DFT results

With HSEsol, we obtain for the (010) B3SbAs2 surface (Imm2) (thickness t = 5.2 Å) (remark: doubtful) a work function of 5.38 eV.

Calculations on the (111) surface of Co (Fm-3m) (18.3 Å film) with GGA-PBEsol yield a work function of 5.14 eV. Measurements on Co (fcc, Fm-3m) find a work function of 5 eV.

With GGA-PBEsol, we obtain for a thin film exposing the (110) face of TiAu (thickness ≈ 7 Å, Pt substituted for the outermost Au) a work function of 4.15 eV.

Calculations on the (001) surface of YP (Fm-3m) (11.2 Å film) with r²SCAN yield a work function of 3.91 eV.

With rev-vdW-DF2, we obtain for the (11-20) ordered In0.5Al0.5Bi surface (R-3m) (thickness t = 8.5 Å) a work function of 4.36 eV.

Calculations on the (111) face-centered cubic ruthenium surface (thickness t = 19.6 Å) with r2SCAN+rVV10 yield a work function of 5.05 eV. In the lab, Ru (hcp, P63/mmc) shows a work function of 4.71 eV (298 K).

With GGA-PBE, we obtain for Ti substituting for Bi in a sheet of BiSbSeTe2 (1 in 4) (remark: doubtful) a work function of 4.12 eV.

Calculations on the (010) Pt3TeSSe4 surface (Cm) (thickness t = 7.6 Å) with GGA-PBEsol yield a work function of 5.01 eV.

Calculations on the (11-20) ordered Ga0.125Al0.875 surface (R-3m) (thickness t = 5.5 Å) with LDA yield a work function of 4.38 eV.

Calculations on the (100) Ti2Mo3 surface (C2/m) (thickness t = 6.3 Å) with GGA-PBEsol yield a work function of 3.43 eV.

Calculations on the (010) surface of Ag2CuAl2 (Immm) (3.9 Å film) with GGA-PBE yield a work function of 4.07 eV.

Calculations on the (100) face of WP2 (tungsten diphosphide) (C2/m) (thickness t = 14.9 Å) with GGA-PBE yield a work function of 4.64 eV.

With GGA-PBEsol, we obtain for the (111) fcc gold surface (thickness t = 7.1 Å) a work function of 5.26 eV. As measured, it has a work function of 5.3 eV (single crystal, (111) face).

Calculations on the (110) FeCoPd2 surface (Pmmm) (thickness t = 4.4 Å) with PW91 yield a work function of 4.76 eV.

Calculations on a thin film exposing the (0001) face of TaCo3 (thickness ≈ 10 Å) with GGA-PBE yield a work function of 4.65 eV.

Calculations on the (010) Ti2CoCu surface (P21/m) (thickness t = 9.0 Å) with GGA-PBEsol yield a work function of 3.20 eV.